Calculated properties

r²SCAN+rVV10//rev-vdW-DF2 predicts that the reaction MoOCl3* → MoCl3* + O* on Mo(110) precovered with 14.3 Al per nm² (1.12 nm² cell) (remark: the same calculation in rev-vdW-DF2 missed its lab check on clean surfaces' barriers; it may split as it lands; further bonds break past the saddle) has an activation energy from the adsorbed reactant of 0.23 eV.

PBEsol on rescaled r²SCAN geometries gives argon trapped by the titanium vacancy in titanium carbide in Fm-3m, No. 225 (remark: not checked against measurements; the lowest interstitial has a host atom off its site, which may take a high barrier to reach; the lone vacancy reconstructs, with host C displaced off the lattice sites) a base-10 logarithm of the number of vacancies per host atom needed to bind half of the argon atoms at 100 °C of -52.8, a base-10 logarithm of the number of vacancies per host atom needed to bind half of the argon atoms at 400 °C of -29.1 and a base-10 logarithm of the number of vacancies per host atom needed to bind half of the argon atoms at 800 °C of -18.1.

r²SCAN ΔSCF on r²SCAN+rVV10 geometries predicts that an N atom (bonded to 2 C and Zr) of intact adsorbed ZrCp(NMe2)3 on clean Ge(100)-p(2×2) surface with asymmetric dimers (adsorbed at a surface density of 0.78 × 10¹⁴ per cm²) (remark: its lab check passed, but had no case like this; less sure, as electrons probably drifted into a level that the hole pulls down) has a binding energy E_b of the nitrogen 1s level with respect to the vacuum level of the surface without adsorbates (calibrated to one measured line) of 404.05 eV.

r²SCAN on r²SCAN+rVV10 geometries predicts that a C atom (in C10H10O3Y; bonded to H, O and 2 C; one of 2 alike) of the adsorbed product of the step O-Y(C5H5)2* + O3 → O-Y(C5H5)(C5H5O3)* (earlier: YCp3 binds at O-H and loses Cp as CpH) on silanol-terminated SiO2 (α-cristobalite, (101) face) with 4.9 single ≡Si–OH sites per nm² (adsorbed at a surface density of 0.61 × 10¹⁴ per cm²) (remark: the product may have lower forms) has a ground-state q_Bader(C) of 0.42 e, a Bader charge on C in the core-hole state, including the charge of the hole of -0.60 e, a Bader electrons gained by the adsorbate upon core-hole creation (overestimates the charge transfer) of 0.08 and a range (max − min) of C 1s shifts over like atoms in the initial-state approximation of 0.07 eV.

r²SCAN + Landauer transport gives Si at the Σ5 (310)[001] symmetric tilt grain boundary in bcc W (interstitial, 6.3 solute atoms per nm²) (remark: this method missed its lab check on pure metals' clean boundaries; the solute changed the boundary's structure; may not be converged) a solute contribution to the specific grain boundary resistance of 0.51 fΩ m², an area-specific resistance of 1.64 fΩ m², an average probability of electron reflection of 58.8 % and a Landauer–Büttiker conductance per unit area of 0.3584 ×10¹⁵ S/m².

PW6B95-D3(BJ)//ωB97X-D3(BJ) predicts that the precursor complex for gas-phase protolysis, Nb(N(CH3)2)5 + N2H4 → Nb(N(CH3)2)4(NH2NH) + HN(CH3)2 (spin multiplicity 1) (remark: not checked against measurements) has a relative enthalpy ΔH at 298 K (isolated reactants taken as zero) of -43.4 kJ mol⁻¹.

optB86b-vdW on r²SCAN geometries gives vacancy-assisted Ga migration in dinickel silicide in Pnma, No. 62 (substitutional on the Ni site, paired with a Ni vacancy, b < a < c setting, chemical potentials limited by the elemental phases or spontaneous vacancy formation, competing compounds neglected) (remark: the same calculation in r2SCAN missed its lab check; diffusion in real samples may be far faster) a Ni-rich activation energy for diffusion via equilibrium vacancies of 2.09 eV and a Si-rich activation energy for diffusion via equilibrium vacancies of 1.28 eV.

BEEF-vdW on rev-vdW-DF2 geometries gives an ordered monolayer of the amine C12H27N (R-NH2 → RNH2*, R = dodecyl) on bare Au(111) (5.49 molecules per nm², 2 per cell) (remark: not checked against measurements; without the herringbone reconstruction; not every molecule is bonded to the surface) a reaction energy per molecule relative to the uncoated surface and gas-phase molecules (negative = favorable) of -1.03 eV.

TASK gives H interstitial near the amorphous La2O3/amorphous HfO2 interface (0.7 Å inside a-La2O3 from interface 1, coordinated by 1 O (q = +1) or by 1 Hf and 2 La (q = -1)) (remark: one site in one model; shallow levels aren't counted; its depth differs with its charge) an equilibrium charge state for E_F = E_VBM of a-La2O3 of 1 e and a q(E_F = E_CBM), a-La2O3 of -1 e.

HSE gives an O vacancy plus H close to the interface between amorphous Al2O3 and β-phase Ga2O3(-201) (1.4 Å deep in a-Al2O3, measured from interface 1) (remark: one site in one model; not checked against measurements) a binding energy (positive if bound) relative to interstitial H 5.3 Å into the amorphous Al2O3 (Fermi level at the CBM of β-Ga2O3) of 1.09 eV.

r²SCAN+rVV10//rev-vdW-DF2 predicts that CHOH(ads) → CH(ads) + OH(ads) on Ni2Al3(10-11) with Al termination (remark: the same calculation in rev-vdW-DF2 missed its lab check) has an activation energy from the adsorbed reactant of 0.20 eV.

r²SCAN+rVV10 predicts that a ferroelectric o-phase (Pca21) Hf0.5Zr0.5O2 (001) layer between two grounded W (110) contacts (8 cation planes thick, ordered alloy, bcc W strained to fit the film, abrupt single-domain model, polarization counted from cubic fluorite, with Ta in place of the metal of the electrode's first plane at its top interface, polarized away from the top interface, planes counted from the interface that the polarization points away from) (remark: not checked against measurements) has a layer-projected DOS at the Fermi energy, cation layer 7 of 0.0078 per eV per cation and a layer-projected DOS at the Fermi energy, cation layer 8 of 0.20 per eV per cation.

transition-state theory with Eckart tunneling on ωB97M-V//ωB97X-D3(BJ) gives the gas-phase ligand exchange PtH(MeCp)(CH3)2 + AlH3 → PtH2(MeCp)(CH3) + AlH2(CH3) (remark: not checked against measurements) a log10 of the reaction efficiency k/k_coll at 100 °C in the high-pressure limit of -9.5, a log10 of the reaction efficiency k/k_coll at 200 °C in the high-pressure limit of -8.5, a log10 of the reaction efficiency k/k_coll at 300 °C in the high-pressure limit of -7.9 and a log10 of the reaction efficiency k/k_coll at 400 °C in the high-pressure limit of -7.4.

HSE06 on r²SCAN geometries predicts that cadmium replacing silicon at the Shockley partial of 30° character in silicon in Fd-3m, No. 227 (Burgers vector 1/6⟨112⟩, line along ⟨110⟩, glide plane (111), core structure: glide set, with its core atoms paired along the line, one defect per 15.4 Å of line) (remark: the same calculation in r2SCAN missed its lab check) has a segregation energy to the dislocation with E_F at VBM + 0.16 eV, sign chosen so that positive means attraction of 1.25 eV and a segregation energy to the dislocation with E_F at VBM + 1.11 eV, sign chosen so that positive means attraction of 0.70 eV.

HSE06-D3//r²SCAN+rVV10 gives aniline adsorbed on hydroxylated α-Al2O3(0001), with 5.1 terminal OH and 5.1 bridging OH per nm² (coverage 0.73 per nm², reacted: C6H8N (with H from the surface, unbound)) (remark: not checked against measurements; other products may be lower) an energy of reactive adsorption from the gas phase, negative for exothermic adsorption of -1.80 eV.

HSE predicts that interstitial In near the a-SiO2/a-InGaZnO4 interface (model 2) (0.6 Å from interface 1 in a-SiO2, bonded to 6 O for q = +3 and to 6 O for q = +1) (remark: one site in one model; this method missed its lab check) has an isotropic 115In hyperfine splitting constant of the atom bearing the most spin density, in the +2 charge state of 11344.2 MHz.

r²SCAN + T-matrix and Boltzmann transport gives Be on Ga's site in beta-Ga2O3 in C2/m (tetrahedral Ga site, charge +1, no free-carrier scattering, 1e20 defects/cm³, 300 K, relaxation-time approximation) (remark: this method missed its lab check on dopants that give free carriers; the defect's scattering is probably a little low) a frequency below which phonons contribute 50% of κ_L of 2.0 THz and a mean free path below which phonons carry 50% of the heat of 72 nm.

r²SCAN+rVV10 with PBEsol's Born charges and ε∞ gives anatase-phase TiO2 with 1 In substituted for Ti and 1 Li inserted interstitially in a cell of 16 formula units (lowest-energy ordering among those searched, stress-free, space group Pm, ideal anatase axes with a ≤ b, single domain at 0 K, strain fixed) (remark: this method missed its lab check; a very soft mode makes the permittivity uncertain along one axis; functionals disagree over twofold along one direction; functionals give different space groups; the cell is polar, so this may be a frozen ferroelectric's response) a mean static dielectric constant ε_0 of 152, a static dielectric constant along a of 81.2, a static dielectric tensor component ε_bb of 350 and a static ε_r along c of 26.4.

PBEsol on HSE06 geometries predicts that Hf on Zr's site next to Mg on Zr's site in monoclinic ZrO2 in P21/c (charge -1, spin 1/2, about C1 symmetry, nucleus: O with 1 Hf at 2.05 Å and 2 Zr at 2.08 to 2.21 Å, 2.68 Å from the atom with the most spin) (remark: this charge is never the stable one; the sign means little, as η is near 1) has an e²qQ/h for ¹⁷O of -1.56 MHz.

rev-vdW-DF2 with spin-orbit coupling predicts that an R-type MoSi2N4 bilayer with AbBcBbA BcCaCcB stacking (out-of-plane pressure of 8 GPa, stacking labeled bottom to top, anions in uppercase) (remark: not checked against measurements) has a zone-center VBM energy with the top-side vacuum level set to zero of -5.012 eV, a contribution of layer 1 from the bottom to the valence band maximum of 96 %, a contribution of layer 2 from the bottom to the valence band maximum of 4 %, a CBM energy at the K point referenced to the top-surface vacuum level of -3.763 eV, a projected weight of the lowest-energy conduction band state on layer 1 from the bottom of 0.00 % and a projected weight of the lowest-energy conduction band state on layer 2 from the bottom of 100 %.

HISS gives the point defect Os(In) in cubic indium oxide (6-fold O-coordinated In site, mean distance 2.19 Å, total magnetic moment 2 μB for q = +3 and 3 μB for q = +2, metastable configuration for q = +2) (remark: such barriers missed their lab check, and real ones can be far lower) a Marcus barrier for electron capture in charge state +3 of 0.28 eV.

r²SCAN gives a free-standing 0.65 nm thick (0001) film of Os in P63/mmc (3 atomic layers, with 7.7 Cl atoms/nm² adsorbed in an ordered layer on the top face) (remark: this method missed its lab check on elements' work functions) an average work function of the top and bottom surfaces of 5.39 eV.

GGA-PBEsol gives the band of the O-H stretch of OH bonded to Ga and Si (one mode per cell) at the reacting site after the step O-SiH2(NHtBu)* + H2O → O-SiH2(OH)* + tBuNH2 (earlier: SiH2(NHtBu)2 binds at O-H and loses NHtBu as tBuNH2) on a-InGaZnO4 with 6.9 surface OH sites per nm² (simulation cell of 1.2 nm²) (remark: such values missed their lab check in r2SCAN+rVV10; one small patch, and a learned potential made the glass; the product may have lower forms) a ν̃_harm of 3567 1/cm.

LAK on r²SCAN geometries gives an O atom (bonded to 4 In; 3.11 Å from the defect) at interstitial H (charge +1; as a hydroxyl; nearest metals Zn at 2.4 Å, In at 2.6 Å, Zn at 2.7 Å, In at 2.7 Å and In at 2.8 Å) in amorphous In-Zn oxide (In:Zn = 5:1) (remark: such values missed their lab check; a learned potential made the glass) a C_Q(¹⁷O) of 3.35 MHz.